DFT results

* O vacancy near the o-HfO2(100)/a-SiO2 interface, 3.3 Å from interface 2 in a-SiO2, coordinated by 2 Si: r²SCAN (remark: one site in one model; the same calculation in HSE06 missed its lab check) transition level above valence band of orthorhombic HfO2 (+2/0) 0.69 eV
* O vacancy near the o-HfO2(100)/a-Al2O3 interface, 2.1 Å from interface 2 on the orthorhombic HfO2 side, site coordinated by 3 Hf: TASK (remark: one site in one model; the same calculation in HSE06 missed its lab check) transition level above valence band of orthorhombic HfO2 (+2/+1) 3.11 eV, transition level above valence band of orthorhombic HfO2 (+1/0) 3.62 eV, transition level above valence band of orthorhombic HfO2 (0/-2) 4.91 eV